Calculated properties

According to r²SCAN, Ca2MgIn in Cmcm has a colour CIELAB (L*) of 85, a colour CIELAB (a*) of 0.00, a colour CIELAB (b*) of 6 and a colour CIELAB (C*) of 6.